Computed values

1. Pd2CuSn (P4/mmm), P = 2 GPa: DFT-r2SCAN cell length a 3.993 angstrom, c 3.802 angstrom, theoretical density 10.82 g/cm^3, average nearest-neighbor distance 2.757 angstrom, minimum first-shell distance around Pd 2.757 angstrom, longest Pd–neighbour distance in the first coordination sphere 2.824 angstrom; vs expt.: Pd2CuSn (cabriite, Pmmm) at ambient pressure: density 11.1 g/cm³ (directly measured, natural mineral)
2. C6H8N2O3 (C2/c), at 3 GPa: rVV10 (remark: doubtful) conduction-band effective mass 3.26 m₀